Computed values

MnEuSbF (P4/nmm) by r²SCAN => square root of the per-axis mean-square displacement (MSD) of Eu at 298 K 0.103 angstrom, square root of the per-axis mean-square displacement (MSD) of Mn at 298 K 0.103 angstrom, square root of the per-axis mean-square displacement (MSD) of Sb at 298 K 0.096 angstrom, square root of the per-axis mean-square displacement (MSD) of F at 298 K 0.110 angstrom
CaI2 (P-3m1) by r2SCAN+rVV10 => square root of the per-axis mean-square displacement (MSD) of Ca at 298 K 0.153 angstrom, square root of the per-axis mean-square displacement (MSD) of I at 298 K 0.153 angstrom
InYLa₂O₆ (P2₁/c) by r²SCAN => square root of the per-axis mean-square displacement (MSD) of La at 298 K 0.078 angstrom, square root of the per-axis mean-square displacement (MSD) of Y at 298 K 0.066 angstrom, square root of the per-axis mean-square displacement (MSD) of In at 298 K 0.063 angstrom, square root of the per-axis mean-square displacement (MSD) of O at 298 K 0.095 angstrom
TaCuAg₂Te₄ (P4̄2m) by r2SCAN+rVV10 => square root of the per-axis mean-square displacement (MSD) of Ag at 298 K 0.150 angstrom, square root of the per-axis mean-square displacement (MSD) of Cu at 298 K 0.135 angstrom, square root of the per-axis mean-square displacement (MSD) of Ta at 298 K 0.102 angstrom, square root of the per-axis mean-square displacement (MSD) of Te at 298 K 0.126 angstrom
Mn₂CaPN (Cmcm) by r²SCAN => square root of the per-axis mean-square displacement (MSD) of Ca at 298 K 0.080 angstrom, square root of the per-axis mean-square displacement (MSD) of Mn at 298 K 0.072 angstrom, square root of the per-axis mean-square displacement (MSD) of P at 298 K 0.074 angstrom, square root of the per-axis mean-square displacement (MSD) of N at 298 K 0.080 angstrom
GaSr₂BaO₄F (I4/mcm) by r²SCAN => square root of the per-axis mean-square displacement (MSD) of Ba at 298 K 0.085 angstrom, square root of the per-axis mean-square displacement (MSD) of Sr at 298 K 0.075 angstrom, square root of the per-axis mean-square displacement (MSD) of Ga at 298 K 0.067 angstrom, square root of the per-axis mean-square displacement (MSD) of O at 298 K 0.095 angstrom, square root of the per-axis mean-square displacement (MSD) of F at 298 K 0.098 angstrom
WCo7 (P-6m2) by r²SCAN => square root of the per-axis mean-square displacement (MSD) of W at 298 K 0.058 angstrom, square root of the per-axis mean-square displacement (MSD) of Co at 298 K 0.066 angstrom
KGaSe₂O₆ (Pnma) by r²SCAN => square root of the per-axis mean-square displacement (MSD) of K at 298 K 0.131 angstrom, square root of the per-axis mean-square displacement (MSD) of Ga at 298 K 0.082 angstrom, square root of the per-axis mean-square displacement (MSD) of Se at 298 K 0.083 angstrom, square root of the per-axis mean-square displacement (MSD) of O at 298 K 0.108 angstrom
ScAgPo2 (P-3m1) by r2SCAN+rVV10 => square root of the per-axis mean-square displacement (MSD) of Sc at 298 K 0.117 angstrom, square root of the per-axis mean-square displacement (MSD) of Ag at 298 K 0.164 angstrom, square root of the per-axis mean-square displacement (MSD) of Po at 298 K 0.108 angstrom
SmCrO₃ (samarium chromite) (Pnma) by r2SCAN+U => square root of the per-axis mean-square displacement (MSD) of Sm at 298 K 0.064 angstrom, square root of the per-axis mean-square displacement (MSD) of Cr at 298 K 0.053 angstrom, square root of the per-axis mean-square displacement (MSD) of O at 298 K 0.072 angstrom
La₂OSeF₂ (R3̄m) by r²SCAN => square root of the per-axis mean-square displacement (MSD) of La at 298 K 0.073 angstrom, square root of the per-axis mean-square displacement (MSD) of O at 298 K 0.090 angstrom, square root of the per-axis mean-square displacement (MSD) of Se at 298 K 0.086 angstrom, square root of the per-axis mean-square displacement (MSD) of F at 298 K 0.104 angstrom
NiY₆Si₂S₁₄ (P3) by r²SCAN => square root of the per-axis mean-square displacement (MSD) of Y at 298 K 0.088 angstrom, square root of the per-axis mean-square displacement (MSD) of Ni at 298 K 0.095 angstrom, square root of the per-axis mean-square displacement (MSD) of Si at 298 K 0.079 angstrom, square root of the per-axis mean-square displacement (MSD) of S at 298 K 0.088 angstrom
PdSrF₄ (I4/mcm) by r²SCAN => square root of the per-axis mean-square displacement (MSD) of Sr at 298 K 0.094 angstrom, square root of the per-axis mean-square displacement (MSD) of Pd at 298 K 0.087 angstrom, square root of the per-axis mean-square displacement (MSD) of F at 298 K 0.118 angstrom
AlScCO (P6₃mc) by r²SCAN => square root of the per-axis mean-square displacement (MSD) of Sc at 298 K 0.061 angstrom, square root of the per-axis mean-square displacement (MSD) of Al at 298 K 0.058 angstrom, square root of the per-axis mean-square displacement (MSD) of C at 298 K 0.061 angstrom, square root of the per-axis mean-square displacement (MSD) of O at 298 K 0.067 angstrom
FePS (Pmn2₁) by r²SCAN => square root of the per-axis mean-square displacement (MSD) of Fe at 298 K 0.053 angstrom, square root of the per-axis mean-square displacement (MSD) of P at 298 K 0.059 angstrom, square root of the per-axis mean-square displacement (MSD) of S at 298 K 0.058 angstrom
La₄CaSi₃O₁₃ (P6₃) by r²SCAN => square root of the per-axis mean-square displacement (MSD) of Ca at 298 K 0.091 angstrom, square root of the per-axis mean-square displacement (MSD) of La at 298 K 0.072 angstrom, square root of the per-axis mean-square displacement (MSD) of Si at 298 K 0.067 angstrom, square root of the per-axis mean-square displacement (MSD) of O at 298 K 0.097 angstrom